Computed values

Y2Cu2O5 (P42/m) by r2SCAN+U -> highest magnetic moment on any atom 0.60 μB, μ_0M 0.00 T, ferromagnetic stabilization energy relative to the lowest competing magnetic order -27.9 meV per magnetic atom
FeInO₃ (No. 194) by r2SCAN+U -> highest magnetic moment on any atom 3.82 μB, μ_0M 0.00 T, ferromagnetic stabilization energy relative to the lowest competing magnetic order -200 meV per magnetic atom
AuCrF₃ (No. 59) by r2SCAN+U -> highest magnetic moment on any atom 2.41 μB, μ_0M 0.00 T, absolute DOS spin polarization at E_F 0.00 %, ferromagnetic stabilization energy relative to the lowest competing magnetic order -17 meV per magnetic atom
Cs₄ScMg₃Mn₄Bi₈ (No. 131) by r2SCAN -> highest magnetic moment on any atom 4.36 μB, μ_0M 0.28 T, absolute DOS spin polarization at E_F 100 %, ferromagnetic stabilization energy relative to the lowest competing magnetic order 44 meV per magnetic atom
Sc₂Ge (No. 51) by r2SCAN (remark: the magnetic order is undecided) -> highest magnetic moment on any atom 0.18 μB, μ_0M 0.00 T, absolute DOS spin polarization at E_F 0.00 %, ferromagnetic stabilization energy relative to the lowest competing magnetic order -4 meV per magnetic atom
Zr₁₂MnAu₃ (No. 202) by PBEsol -> highest magnetic moment on any atom 2.73 μB, μ_0M 0.00 T, absolute DOS spin polarization at E_F 0.00 %, ferromagnetic stabilization energy relative to the lowest competing magnetic order -12 meV per magnetic atom
Fe₃SnSi (No. 166) by r2SCAN -> highest magnetic moment on any atom 2.38 μB, μ_0M 1.04 T, absolute DOS spin polarization at E_F 15 %, ferromagnetic stabilization energy relative to the lowest competing magnetic order 10 meV per magnetic atom
BiCoGaO₆ (No. 182) by r2SCAN+U+rVV10 -> highest magnetic moment on any atom 0.92 μB, μ_0M 0.00 T, absolute DOS spin polarization at E_F 0.00 %, ferromagnetic stabilization energy relative to the lowest competing magnetic order -5 meV per magnetic atom